Computed values

the study of adsorption in HSE06 (starting from r2SCAN's structures) run on Zn₅Al₉(0001) surface [R3̄m, No. 166] finished: adsorption energy E_ads of Cl at the HSE06 level = -0.72 eV
r²SCAN run on Zr₂GaSi₃ [Amm2, No. 38] finished: magnetic moment per atom = 0.00 μB/atom
r2SCAN+rVV10 run on Be₄AsPI₂ [I4̄2m, No. 121] finished: bulk elastic modulus = 58 GPa
r2SCANh run on Mn₁₁RhSe₁₂ [C2/m, No. 12] finished: volume = 19.8 Å³ per atom
PBEsol run on C49-TiSi₂(0 1 0) surface finished: E_surf = 1.92 J m-2
r²SCAN run on Sm₃Fe₄Ge₁₃ [Pm3̄n, No. 223], no spin finished: volume = 17.1 Å³ per atom
r²SCAN run on Hf₈N(1 4 0) surface [Pnnm, No. 58] finished: E_surf = 2.07 J m-2
r²SCAN run on Co2Si-type Ni₂Ge, slab: large (remark: −0.69 eV on another face) finished: hydrogen adsorption energy calculated with the r²SCAN functional = -0.20 eV
r2SCAN, averaged at 300 K, over all directions run on TiO₂ [Pbcn, No. 60] finished: average hole effective mass = 4.07 m₀ [measured: TiO2 (anatase, I41/amd): hole mass = 0.8 m_e]
r²SCAN run on sarcopside-type Mg₃(PO₄)₂ finished: shear elastic modulus = 60 GPa, tensile modulus = 149 GPa
the RPA on formation and cohesion (on r2SCAN's orbitals) run on ThNbC₂ [Pnma, No. 62] finished: RPA formation energy = -0.52 eV per atom
r2SCAN+U+rVV10 run on La₃MoO₆ [R3̄, No. 148] finished: volume = 16.3 Å³ per atom
r²SCAN run on V₅N₆ [P6₃/mcm, No. 193] finished: bulk elastic modulus = 280 GPa
r²SCAN run on Ca2BiScO6 [P21/c] finished: shear elastic modulus = 80 GPa, tensile modulus = 204 GPa
r²SCAN run on Sc₃SiB₄ [Pmmm, No. 47] finished: magnetic moment per atom = 0.00 μB/atom
r²SCAN run on Co₈Ni₁₃B₆Sb₂ [Fm3̄m, No. 225] finished: max. atomic moment = 0.87 μB, spontaneous magnetization = 0.34 T, spin polarization ratio at the Fermi energy (absolute value) = 42 %, E(lowest non-FM order) − E(FM) = 36 meV per magnetic atom